DFT results

When Cl incorporated on the Se sublattice (site 2 of 3) in ordered GaTe$_{0.25}$Se$_{0.75}$ [P3m1] (site fraction 1/12) is calculated with DFT (PBE) (remark: doubtful: it includes the strain energy of another functional's geometry), the substitution energy is 0.5 eV. We ran DFT (PBE) on P incorporated on the O sublattice in Si$_2$N$_2$O [Cmc2$_1$] (site fraction 1/6) (remark: doubtful: it includes the strain energy of another functional's geometry) and found that its substitution energy is 6.3 eV. We ran SevenNet-0 (machine-learned potential) on Co incorporated on the B sublattice in ScBSe$_3$ [I$\bar{4}$m2] (at a (001) biaxial strain of -1.5% (ordered structure's axes), site fraction 1/5) and found that its substitution energy is -0.3 eV. When Bi incorporated on the Pb sublattice (site 1 of 3) in Pb$_3$Sn$_2$S$_2$Se$_3$ [Cm] (site fraction 1/9) is calculated with DFT (PBE) (remark: doubtful: it includes the strain energy of another functional's geometry), the substitution energy is 0.9 eV. We ran MACE-MPA-0 (machine-learned potential) on In incorporated on the Sn sublattice (next to 4 Sn) in ordered Sn$_{0.5}$Ge$_{0.3}$Si$_{0.2}$ [Cm] (site fraction 1/15) and found that its substitution energy is 0.2 eV. When Al incorporated on the Hg sublattice (site 2 of 3) in ordered Hg$_{0.5}$Zn$_{0.5}$S [P3m1] (site fraction 1/9) is calculated with PET-OMat-S (machine-learned potential), the substitution energy is -2.0 eV. When B incorporated on the Si sublattice (site 3 of 5) in ordered Si$_{2.5}$Ge$_{0.5}$C$_2$ [Cm] (site fraction 1/15) is calculated with DFT (PBEsol), the substitution energy is 0.1 eV. When Se incorporated on the N sublattice (site 3 of 4) in Sc$_5$AlN$_6$ [P2/m] (site fraction 1/12) is calculated with MACE-MPA-0 (machine-learned potential), the substitution energy is 3.0 eV. When Hf incorporated on the Zr sublattice in ordered Zr$_{0.5}$Ti$_{0.5}$Si$_2$ [F222] (site fraction 1/6) is calculated with DFT (r2SCAN), the substitution energy is 0.1 eV. We ran DFT (PBEsol) on Ta incorporated on the vanadium sublattice (6-fold site) in V$_3$B$_2$ [P4/mbm] (site fraction 1/18) and found that its substitution energy is 0.4 eV. When Sn substituting for Si in CoSi2 [I4/mmm] (under -1.2% of biaxial strain in the (001) plane, 1 in 16) is calculated with DFT (PBE), the substitution energy is 1.9 eV. When Ge substituting for Sn in alpha-Sn [Fd-3m] (1 in 32) is calculated with PET-OMat-S (machine-learned potential), the substitution energy is 0.2 eV. We ran PBEsol+D3 on Si incorporated on the Ga sublattice in ordered In$_{0.75}$Ga$_{0.25}$P [R3m] (site fraction 1/4) (remark: doubtful: it includes the strain energy of another functional's geometry) and found that its substitution energy is 1.1 eV. When Al incorporated on the Sn sublattice (3-fold site) in SnZnSeTe [P3m1] (site fraction 1/8) is calculated with rev-vdW-DF2, the substitution energy is 0.0 eV. When S incorporated on the N sublattice (next to 6 Sc) in Sc$_2$InN$_3$ [P$\bar{3}$m1] (site fraction 1/12) is calculated with DFT (LDA) (remark: doubtful: it includes the strain energy of another functional's geometry), the substitution energy is 1.6 eV. When Li incorporated on the Mg sublattice in MgCuAl$_2$ [Cmcm] (site fraction 1/12) is calculated with DFT (PBEsol), the substitution energy is 0.0 eV. When Ag incorporated on the Ni sublattice (site 2 of 2) in CoNi$_4$Si$_{10}$ [Immm] (site fraction 1/8) is calculated with AM05 (remark: doubtful: it includes the strain energy of another functional's geometry), the substitution energy is 3.6 eV. We ran PET-OMAD-S (machine-learned potential) on As substituting for Ge (site 1 of 2) in 4H-Ge [P63/mmc] (1 in 32) and found that its substitution energy is 0.4 eV. When In incorporated on the Cd sublattice in ordered Cd$_{0.5}$Zn$_{0.5}$O [P3m1] (site fraction 1/9) is calculated with DFT (PBE), the substitution energy is -1.1 eV. We ran DFT (PBE) on Ge substituting for In (site 3 of 3) in In3GaO6 [R3] (1 in 12) and found that its substitution energy is 0.6 eV. We ran PBE+D3(BJ) on Te incorporated on the Br sublattice in CdI2-type MgBr$_2$ [P$\bar{3}$m1] (doped at 1 in 18, biaxially strained by -0.5% in the (0001) plane) and found that its substitution energy is 3.4 eV. When Ti incorporated on the Nb sublattice in rhombohedral KNbO$_3$ [R3m] (site fraction 1/7) is calculated with DFT (r2SCAN) (remark: doubtful), the substitution energy is 1.7 eV. We ran PBE+D3(BJ) on Sn incorporated on the Ga sublattice (site 3 of 3) in ordered Ga$_{1.5}$Al$_{0.5}$O$_3$ [Cm] (site fraction 1/9) (remark: doubtful: it includes the strain energy of another functional's geometry) and found that its substitution energy is 3.0 eV. We ran DFT (PBEsol) on Bi substituting for Se in a sheet of NbSSe (1 in 12) and found that its substitution energy is 1.3 eV.